According to r2SCAN+rVV10, the etch step (*O)3SiF + HF(g) + H2O(g) → (*O)2SiF2 + *OH + H2O(g) (HF breaking the Si-O back bond, with H2O as the proton's relay) on α-cristobalite SiO2(101) with 4.9 F per nm² (1.63 nm² cell) (remark: not checked against measurements) has a total adsorption energy of the two co-adsorbed reactants (negative for exothermic adsorption) of -0.98 eV, an energy of the separated products relative to the separated reactants of 0.03 eV, a ΔE_rxn (separated reactants → separated products, best site found) of -0.40 eV and an energy change on forming the adsorbed products from the separated reactants of -0.61 eV.

According to HSE06-D3(BJ)//r2SCAN+rVV10 with a ωB97M-V cluster correction, the etch step (*Ge)2(*GeH)GeF + HF(g) + H2O(g) → (*Ge)(*GeH)GeF2 + *GeH + H2O(g) (HF breaking the Ge-Ge back bond, with H2O as the proton's relay) on Ge(100)-2×1 with the dangling bond of every dimer atom saturated by one H (1.28 nm² surface cell) (remark: not checked against measurements) has a total adsorption energy of the two co-adsorbed reactants (negative for exothermic adsorption) of -0.97 eV, an energy of the separated products relative to the separated reactants of 0.08 eV, an energy change on forming the adsorbed products from the separated reactants of -0.37 eV and a desorption energy E_des of the volatile product of 0.45 eV.

At the rev-vdW-DF2//r2SCAN+rVV10 level, the etch step (*Si)(*SiH)SiF2 + HF(g) + NH3(g) → (*Si)SiF3 + *SiH2 + NH3(g) (HF breaking the Si-Si chain bond, with NH3 as the proton's relay; once the site has reacted with 1 HF) on Si(110), with one H on each top Si atom (1.25 nm² cell) (remark: not checked against measurements) shows a total adsorption energy of the two co-adsorbed reactants (negative for exothermic adsorption) of -0.96 eV, an energy of the separated products relative to the separated reactants of -0.72 eV, an energy change on forming the adsorbed products from the separated reactants of -0.92 eV and a desorption energy E_des of the volatile product of 0.20 eV.

According to HSE06-D3(BJ)//r2SCAN+rVV10, the etch step (*N)3Si(NH2) + HF(g) + NH3(g) → (*N)3SiF + NH3(g) + NH3(g) (HF replacing NH2, with NH3 as the proton's relay) on β-Si3N4(10-10) with NH2 and NH coverages of 4.5 and 4.5 nm⁻² (1.32 nm² surface cell) (remark: not checked against measurements) has a total adsorption energy of the two co-adsorbed reactants (negative for exothermic adsorption) of -1.38 eV, an energy of the separated products relative to the separated reactants of -0.88 eV, a ΔE_rxn (separated reactants → separated products, best site found) of -1.01 eV, an energy change on forming the adsorbed products from the separated reactants of -1.64 eV and a ΔE_des for removal of both gas-phase products of 0.75 eV.